First-principles data

Ba3Al2Sn4 (C2/m); DFT-r2SCAN; unscreened plasma frequency 0.72 eV; v$_F$,rms 3.21 ×10⁵ m/s; ρ·λ 330 ×10⁻¹⁶ Ω m²; minimum plasma energy ħω_p 0.67 eV; maximum plasma energy ħω_p 0.75 eV; ρ$_{0λ}$ along the best axis 313 ×10⁻¹⁶ Ω m²
Ba$_2$Pd$_6$AlSn (No. 12); DFT-r2SCAN; unscreened plasma frequency 3.01 eV; v$_F$,rms 4.69 ×10⁵ m/s; ρ·λ 28.2 ×10⁻¹⁶ Ω m²; minimum plasma energy ħω_p 2.52 eV; maximum plasma energy ħω_p 3.36 eV; ρ$_{0λ}$ along the best axis 23.3 ×10⁻¹⁶ Ω m²
ordered Ba$_{0.5}$Ca$_{0.5}$Ag$_5$ (No. 47); DFT-r2SCAN; unscreened plasma frequency 5.10 eV; v$_F$,rms 7.72 ×10⁵ m/s; ρ·λ 15.6 ×10⁻¹⁶ Ω m²; minimum plasma energy ħω_p 4.20 eV; maximum plasma energy ħω_p 6.53 eV; ρ$_{0λ}$ along the best axis 10.6 ×10⁻¹⁶ Ω m²
Sc$_3$Ru$_4$In (No. 166); DFT-r2SCAN; unscreened plasma frequency 3.98 eV; v$_F$,rms 3.57 ×10⁵ m/s; ρ·λ 11.9 ×10⁻¹⁶ Ω m²; minimum plasma energy ħω_p 3.95 eV; maximum plasma energy ħω_p 4.00 eV; ρ$_{0λ}$ along the best axis 11.8 ×10⁻¹⁶ Ω m²
Ba$_3$Sr$_2$Ir (No. 15); r2SCAN+rVV10; unscreened plasma frequency 1.57 eV; v$_F$,rms 2.29 ×10⁵ m/s; ρ·λ 48.9 ×10⁻¹⁶ Ω m²; minimum plasma energy ħω_p 1.44 eV; maximum plasma energy ħω_p 1.73 eV; ρ$_{0λ}$ along the best axis 41.1 ×10⁻¹⁶ Ω m²
NbAuGa$_2$ (No. 123); DFT-r2SCAN; unscreened plasma frequency 4.87 eV; v$_F$,rms 7.68 ×10⁵ m/s; ρ·λ 17.3 ×10⁻¹⁶ Ω m²; minimum plasma energy ħω_p 4.70 eV; maximum plasma energy ħω_p 5.19 eV; ρ$_{0λ}$ along the best axis 14.8 ×10⁻¹⁶ Ω m²
V$_2$W$_5$ (No. 12); DFT-r2SCAN; unscreened plasma frequency 6.52 eV; v$_F$,rms 7.68 ×10⁵ m/s; ρ·λ 9.38 ×10⁻¹⁶ Ω m²; minimum plasma energy ħω_p 6.30 eV; maximum plasma energy ħω_p 6.71 eV; ρ$_{0λ}$ along the best axis 9.02 ×10⁻¹⁶ Ω m²
PtInTe$_4$ (No. 12); r2SCAN+rVV10; unscreened plasma frequency 3.55 eV; v$_F$,rms 5.90 ×10⁵ m/s; ρ·λ 24.1 ×10⁻¹⁶ Ω m²; minimum plasma energy ħω_p 3.29 eV; maximum plasma energy ħω_p 3.98 eV; ρ$_{0λ}$ along the best axis 19.9 ×10⁻¹⁶ Ω m²
Y$_4$N$_3$F (No. 65); DFT-r2SCAN; unscreened plasma frequency 4.39 eV; v$_F$,rms 6.15 ×10⁵ m/s; ρ·λ 16.7 ×10⁻¹⁶ Ω m²; minimum plasma energy ħω_p 3.91 eV; maximum plasma energy ħω_p 4.88 eV; ρ$_{0λ}$ along the best axis 13.6 ×10⁻¹⁶ Ω m²
Cu2Ag3Au3 (Immm); DFT-r2SCAN; unscreened plasma frequency 7.76 eV; v$_F$,rms 11.8 ×10⁵ m/s; ρ·λ 9.97 ×10⁻¹⁶ Ω m²; minimum plasma energy ħω_p 7.42 eV; maximum plasma energy ħω_p 8.10 eV; ρ$_{0λ}$ along the best axis 9.32 ×10⁻¹⁶ Ω m²
Hf$_3$Ru$_2$Ag (No. 123); DFT-r2SCAN; unscreened plasma frequency 3.98 eV; v$_F$,rms 5.07 ×10⁵ m/s; ρ·λ 16.7 ×10⁻¹⁶ Ω m²; minimum plasma energy ħω_p 3.09 eV; maximum plasma energy ħω_p 4.35 eV; ρ$_{0λ}$ along the best axis 14.0 ×10⁻¹⁶ Ω m²
Sr$_2$Pd$_6$GaP (No. 166); DFT-r2SCAN; unscreened plasma frequency 0.78 eV; v$_F$,rms 3.16 ×10⁵ m/s; ρ·λ 332 ×10⁻¹⁶ Ω m²; minimum plasma energy ħω_p 0.73 eV; maximum plasma energy ħω_p 0.80 eV; ρ$_{0λ}$ along the best axis 310 ×10⁻¹⁶ Ω m²
Zr$_2$ZnSb (No. 11); DFT-r2SCAN; unscreened plasma frequency 3.38 eV; v$_F$,rms 4.25 ×10⁵ m/s; ρ·λ 19.3 ×10⁻¹⁶ Ω m²; minimum plasma energy ħω_p 2.44 eV; maximum plasma energy ħω_p 4.32 eV; ρ$_{0λ}$ along the best axis 11.8 ×10⁻¹⁶ Ω m²
Hf$_3$Te$_4$ (No. 176); r2SCAN+rVV10; unscreened plasma frequency 1.90 eV; v$_F$,rms 3.54 ×10⁵ m/s; ρ·λ 56.3 ×10⁻¹⁶ Ω m²; minimum plasma energy ħω_p 1.29 eV; maximum plasma energy ħω_p 2.14 eV; ρ$_{0λ}$ along the best axis 46.9 ×10⁻¹⁶ Ω m²
ScMgPdSn (No. 216); DFT-r2SCAN; unscreened plasma frequency 5.01 eV; v$_F$,rms 7.45 ×10⁵ m/s; ρ·λ 14.7 ×10⁻¹⁶ Ω m²
Sc$_8$MgIr$_2$ (No. 12); DFT-r2SCAN; unscreened plasma frequency 1.49 eV; v$_F$,rms 1.51 ×10⁵ m/s; ρ·λ 36.8 ×10⁻¹⁶ Ω m²; minimum plasma energy ħω_p 1.16 eV; maximum plasma energy ħω_p 1.72 eV; ρ$_{0λ}$ along the best axis 27.9 ×10⁻¹⁶ Ω m²
YMg$_2$P$_2$ (No. 164); DFT-r2SCAN; unscreened plasma frequency 3.96 eV; v$_F$,rms 6.65 ×10⁵ m/s; ρ·λ 21.2 ×10⁻¹⁶ Ω m²; minimum plasma energy ħω_p 0.77 eV; maximum plasma energy ħω_p 4.82 eV; ρ$_{0λ}$ along the best axis 14.3 ×10⁻¹⁶ Ω m²
Sc$_6$Zn$_3$Ga (No. 11); DFT-r2SCAN; unscreened plasma frequency 1.59 eV; v$_F$,rms 1.53 ×10⁵ m/s; ρ·λ 32.9 ×10⁻¹⁶ Ω m²; minimum plasma energy ħω_p 1.50 eV; maximum plasma energy ħω_p 1.70 eV; ρ$_{0λ}$ along the best axis 29.7 ×10⁻¹⁶ Ω m²
CsMn$_4$S$_8$ (No. 166); r2SCAN+rVV10; unscreened plasma frequency 1.43 eV; v$_F$,rms 2.66 ×10⁵ m/s; ρ·λ 69.2 ×10⁻¹⁶ Ω m²; minimum plasma energy ħω_p 0.30 eV; maximum plasma energy ħω_p 1.74 eV; ρ$_{0λ}$ along the best axis 47.0 ×10⁻¹⁶ Ω m²
Sc$_3$Fe$_2$Ge$_4$ (No. 2); DFT-r2SCAN; unscreened plasma frequency 1.89 eV; v$_F$,rms 2.43 ×10⁵ m/s; ρ·λ 35.3 ×10⁻¹⁶ Ω m²; minimum plasma energy ħω_p 1.67 eV; maximum plasma energy ħω_p 2.11 eV; ρ$_{0λ}$ along the best axis 29.4 ×10⁻¹⁶ Ω m²
VRh$_2$Pt (No. 40); DFT-r2SCAN; unscreened plasma frequency 3.90 eV; v$_F$,rms 3.18 ×10⁵ m/s; ρ·λ 11.6 ×10⁻¹⁶ Ω m²; minimum plasma energy ħω_p 3.80 eV; maximum plasma energy ħω_p 3.96 eV; ρ$_{0λ}$ along the best axis 10.8 ×10⁻¹⁶ Ω m²
V3Ru5 (Pbam); DFT-r2SCAN; unscreened plasma frequency 3.44 eV; v$_F$,rms 4.17 ×10⁵ m/s; ρ·λ 18.7 ×10⁻¹⁶ Ω m²; minimum plasma energy ħω_p 3.06 eV; maximum plasma energy ħω_p 3.65 eV; ρ$_{0λ}$ along the best axis 15.7 ×10⁻¹⁶ Ω m²
LaCo$_4$Ge$_4$ (No. 87); DFT-r2SCAN; unscreened plasma frequency 2.22 eV; v$_F$,rms 2.23 ×10⁵ m/s; ρ·λ 24.7 ×10⁻¹⁶ Ω m²; minimum plasma energy ħω_p 2.05 eV; maximum plasma energy ħω_p 2.54 eV; ρ$_{0λ}$ along the best axis 18.5 ×10⁻¹⁶ Ω m²
Ba$_3$Mg$_2$Au$_4$In$_2$ (No. 164); DFT-r2SCAN; unscreened plasma frequency 3.55 eV; v$_F$,rms 4.87 ×10⁵ m/s; ρ·λ 21.7 ×10⁻¹⁶ Ω m²; minimum plasma energy ħω_p 2.83 eV; maximum plasma energy ħω_p 3.86 eV; ρ$_{0λ}$ along the best axis 19.3 ×10⁻¹⁶ Ω m²
Ca$_3$Pd$_{12}$Bi (No. 123); DFT-r2SCAN; unscreened plasma frequency 3.12 eV; v$_F$,rms 3.20 ×10⁵ m/s; ρ·λ 19.9 ×10⁻¹⁶ Ω m²; minimum plasma energy ħω_p 2.80 eV; maximum plasma energy ħω_p 3.26 eV; ρ$_{0λ}$ along the best axis 18.9 ×10⁻¹⁶ Ω m²
Pd$_2$Au$_5$Zn$_5$ (No. 12); DFT-r2SCAN; unscreened plasma frequency 6.75 eV; v$_F$,rms 10.3 ×10⁵ m/s; ρ·λ 11.7 ×10⁻¹⁶ Ω m²; minimum plasma energy ħω_p 5.99 eV; maximum plasma energy ħω_p 7.59 eV; ρ$_{0λ}$ along the best axis 9.49 ×10⁻¹⁶ Ω m²
Sr3Ir3Si2 (Pnma); DFT-r2SCAN; unscreened plasma frequency 2.32 eV; v$_F$,rms 3.31 ×10⁵ m/s; ρ·λ 32.8 ×10⁻¹⁶ Ω m²; minimum plasma energy ħω_p 1.55 eV; maximum plasma energy ħω_p 3.22 eV; ρ$_{0λ}$ along the best axis 18.0 ×10⁻¹⁶ Ω m²
SrPd$_2$Ga$_3$ (No. 63); DFT-r2SCAN; unscreened plasma frequency 4.11 eV; v$_F$,rms 5.42 ×10⁵ m/s; ρ·λ 17.2 ×10⁻¹⁶ Ω m²; minimum plasma energy ħω_p 3.55 eV; maximum plasma energy ħω_p 4.44 eV; ρ$_{0λ}$ along the best axis 14.3 ×10⁻¹⁶ Ω m²
Y$_4$Mo$_2$Ga$_3$C$_3$ (No. 15); DFT-r2SCAN; unscreened plasma frequency 2.65 eV; v$_F$,rms 3.27 ×10⁵ m/s; ρ·λ 24.5 ×10⁻¹⁶ Ω m²; minimum plasma energy ħω_p 1.55 eV; maximum plasma energy ħω_p 3.11 eV; ρ$_{0λ}$ along the best axis 18.5 ×10⁻¹⁶ Ω m²
CrPd5Cu2 (Pbam); DFT-r2SCAN; unscreened plasma frequency 4.34 eV; v$_F$,rms 4.52 ×10⁵ m/s; ρ·λ 13.9 ×10⁻¹⁶ Ω m²; minimum plasma energy ħω_p 3.80 eV; maximum plasma energy ħω_p 4.96 eV; ρ$_{0λ}$ along the best axis 11.6 ×10⁻¹⁶ Ω m²
LaIrPdSn2 (P21/m); DFT-r2SCAN; unscreened plasma frequency 4.17 eV; v$_F$,rms 5.22 ×10⁵ m/s; ρ·λ 15.4 ×10⁻¹⁶ Ω m²; minimum plasma energy ħω_p 2.80 eV; maximum plasma energy ħω_p 4.77 eV; ρ$_{0λ}$ along the best axis 11.9 ×10⁻¹⁶ Ω m²
La$_6$Pd$_2$Sn (No. 71); DFT-r2SCAN; unscreened plasma frequency 1.85 eV; v$_F$,rms 2.17 ×10⁵ m/s; ρ·λ 33.4 ×10⁻¹⁶ Ω m²; minimum plasma energy ħω_p 1.66 eV; maximum plasma energy ħω_p 2.01 eV; ρ$_{0λ}$ along the best axis 29.9 ×10⁻¹⁶ Ω m²